Computed values

Formula  System  Functional  Remark  Result
reaction Rh(MeCp)(chd)* → Rh(cyclo[CH2CHCHCHCHCH])(MeCp)* + H* on Rh(211)  chd: 1,3-cyclohexadiene  harmonic transition-state theory on optB88-vdW//rev-vdW-DF2  the same calculation in rev-vdW-DF2 missed its lab check on barriers; DFT didn't follow the whole path  log10(k_f/s⁻¹) at 200 °C 12.3; log10(k_f/s⁻¹) at 300 °C 12.4; log10(k_f/s⁻¹) at 400 °C 12.5; log10 γ at 300 °C, γ = reaction probability per gas-surface collision 0.0
gaseous W(C2H4)(CO)4  name: tetracarbonyl(ethylene)tungsten  ωB97M-V//ωB97X-D3(BJ)  -  W 5d character of the vertically ionized orbital 51 %; O 2p character of the vertically ionized orbital 22 %; C 2p character of the vertically ionized orbital 21 %; r_rms (ionized orbital, vertical ionization) 1.9 Å
the bcc Mo(110) / 9 atomic planes of O-terminated monoclinic MoO2(010) / bcc W(110) junction  listed from the bottom up, matched at 12:3:12 surface cells, strained by up to 3.8%, each crystal's close-packed rows turned from the last one's by 12° then 12°  DFT-r2SCAN  an idealized interface; a layer is distorted or partly rebuilt; a lower structure may exist  Q_Bader/A of the lower Mo 5.3 e/nm²; net Bader charge per unit area of the MoO2 -11.2 e/nm²; upper tungsten net Bader charge per unit area 5.9 e/nm²
amorphous InGaZnO4 with a low mass density of 5.53 g cm⁻³  O atom (neighbours Ga at 1.80 Å (which has 4 O), Ga at 1.90 Å (4 O), Zn at 2.01 Å (5 O); 3.42 Å from the defect) at an O vacancy holding two H (charge 0; as two H on metals; the missing O was bonded to 4 In; nearest metals In at 2.1 Å, In at 2.3 Å, In at 2.3 Å, In at 2.5 Å and Zn at 3.5 Å)  HSE06 on r2SCAN geometries  such values missed their lab check; a learned potential made the glass; the structure isn't a minimum in HSE06  electric quadrupole coupling constant C_Q of the O-17 nucleus 5.31 MHz; quadrupolar asymmetry parameter η_Q 0.69